Simulation summary

r2SCAN gives the (011) surface of Y3BO6 in Pnma a surface energy σ of 1.31 J m-2.

r2SCAN predicts that tetragonal Ra2MgO2F2 in #139 has a magnetic moment per atom of 0.00 μ_B/atom.

r²SCAN+rVV10 gives W3Zn5Al10 in P321 a formation energy from the elements of -0.03 eV atom⁻¹.

r2SCAN gives tetragonal Ca4NbO4 in #139 a shear modulus of 77 GPa and a Young's modulus (Y) of 191 GPa.

r2SCAN predicts that RhSiSe in P21/c has a magnetic moment per atom of 0.00 μ_B/atom.

r²SCAN+rVV10 gives TlGaCl6 in P21212 a magnetic moment per atom of 0.00 μ_B/atom.

G0W0@r²SCAN predicts that tetragonal BaAl2Te4 in #125 (start: r²SCAN) has a smallest direct quasiparticle gap from G0W0 on top of r2SCAN of 2.88 eV and an energy difference between the lowest direct and fundamental quasiparticle gaps (G₀W₀, r²SCAN starting point) of 0.00 eV.

r²SCAN+rVV10 predicts that monoclinic PbHfTi2O8 in #15 has a shear modulus of 68 GPa and a Young's modulus (Y) of 179 GPa.

r2SCAN gives orthorhombic Fe2AlB2 in #55 a minimum site-exchange energy of two unlike atoms of 2.11 eV.

As measured, BaO (Fm-3m) has a static permittivity of 34 (at 248 and 333 K, 600 MHz). r2SCAN gives rock-salt BaO in #225 an ε(0) of 59.3.

r²SCAN+rVV10 gives the (001) face of monoclinic ordered Tl3CdBr1.5Cl3.5 in #6 a surface energy σ of 0.24 J m-2.

r2SCAN gives AlAsO4 in P-1 a calculated bandgap of 4.35 eV.

RPBE gives the (201) face of tetragonal UMnPt6 in #123 a RPBE-calculated hydrogen adsorption energy ΔE_H* of -0.39 eV, a RPBE-calculated sulfur adsorption energy ΔE_S* of -1.27 eV and a ΔE_H* − ΔE_S* (RPBE) of 0.88 eV.

HSE06 predicts that trigonal Ga2Al2Si11C11O6 in #156 has a calculated bandgap of 2.42 eV.

r2SCAN gives monoclinic Zr6C5N in #12 a formation energy from the elements of -1.20 eV atom⁻¹.

HSE06 predicts that La4TiO4Se4 in C2/m has a magnetic moment per atom of 0.00 μ_B/atom.